r2SCAN+rVV10 run on SrTiO₃ with the perovskite structure, I4cm film in (001) orientation, strained -3% along both in-plane directions, a ≤ b in the pseudocubic basis (remark: not checked against measurements; omits the quantum motion that keeps real SrTiO3 non-polar) finished: mean Ti polar displacement ⟨u_a⟩ = 0.000 angstrom, average polar displacement of Ti along b = 0.000 angstrom, mean Ti polar displacement along the c axis = 0.143 angstrom
r2SCAN+rVV10 run on anatase TiO2 with 1 Al for Ti and 1 interstitial Li in 16 formula units, lowest arrangement found, stress-free, space group C2, the ideal anatase cell's axes a ≤ b (remark: not checked against measurements; includes local shifts around the defects) finished: mean Ti polar displacement ⟨u_a⟩ = 0.005 angstrom, average polar displacement of Ti along b = 0.005 angstrom, mean Ti polar displacement along the c axis = 0.000 angstrom, polarization estimated from nominal ionic charges = 0.9 μC/cm²
DFT-PBEsol run on SrTiO₃ perovskite with 2 Sc on Ti sites and 1 oxygen vacancy per 8 f.u., lowest-energy config. found, stress = 0, SG P1, pseudocubic a ≤ b ≤ c (remark: not checked against measurements; omits the quantum motion that keeps real SrTiO3 non-polar; includes local shifts around the defects) finished: mean Ti polar displacement ⟨u_a⟩ = 0.057 angstrom, average polar displacement of Ti along b = 0.038 angstrom, mean Ti polar displacement along the c axis = 0.032 angstrom
r2SCAN+rVV10 run on perovskite SrTiO3 with 4 Ba for Sr in 8 formula units, one quasi-random cell, (001) film at -2% biaxial strain, space group P42mc, pseudocubic axes a ≤ b (remark: not checked against measurements; for one orientation of the dopants; omits the quantum motion that keeps real SrTiO3 non-polar; includes local shifts around the defects) finished: mean Ti polar displacement ⟨u_a⟩ = 0.000 angstrom, average polar displacement of Ti along b = 0.000 angstrom, mean Ti polar displacement along the c axis = 0.177 angstrom
r2SCAN+rVV10 run on rutile TiO2 with 2 Zn for Ti and 4 Ta for Ti in 12 formula units, lowest arrangement found, stress-free, space group Cmm2, the ideal rutile cell's axes a ≤ b (remark: not checked against measurements; undoped rutile TiO2 comes out much too soft; includes local shifts around the defects) finished: mean Ti polar displacement ⟨u_a⟩ = 0.000 angstrom, average polar displacement of Ti along b = 0.000 angstrom, mean Ti polar displacement along the c axis = 0.049 angstrom, polarization estimated from nominal ionic charges = 4.8 μC/cm²
r2SCAN+rVV10 run on perovskite SrTiO3 with 2 Gd for Sr and 1 Sr vacancy in 4 formula units, lowest arrangement found, stress-free, space group Pm, pseudocubic axes a ≤ b ≤ c (remark: not checked against measurements; omits the quantum motion that keeps real SrTiO3 non-polar; includes local shifts around the defects) finished: mean Ti polar displacement ⟨u_a⟩ = 0.039 angstrom, average polar displacement of Ti along b = 0.133 angstrom, mean Ti polar displacement along the c axis = 0.000 angstrom